When AlBaGe [P-6m2, #187] is calculated with r2SCAN+rVV10, the volume per atom is 28 A^3/atom.